Calculated properties

r2SCAN+rVV10 run on TiN(111), with a full layer of NH in the places of the next N, C atom (bonded to 3 H and C; one of 2 alike) of intact adsorbed AlMe2(OiPr), coverage 1.08 per nm² (remark: an idealized termination) finished: shortest C-H bond distance = 1.09 Å, C-H bond length (max) = 1.10 Å, bond distance R(C–C) = 1.52 Å, height h above the top non-H atom of the adsorbate-free slab = 3.6 Å
r2SCAN+rVV10 run on Mo(110) slab with a p(2×1) array of O adatoms in threefold-coordinated hollows (½ monolayer), C atom (in C9H24HfN3; bonded to 2 H, N and C; one of 3 alike) of reacted Hf(NEtMe)4 (split into C9H24HfN3 (on Mo and O) and C3H8N (on Mo)), at a coverage of 0.55/nm² (remark: other products may be lower) finished: shortest C-H bond distance = 1.09 Å, C-H bond length (max) = 1.10 Å, length of the C–N bond = 1.46 Å, bond distance R(C–C) = 1.53 Å, height h above the top non-H atom of the adsorbate-free slab = 4.5 Å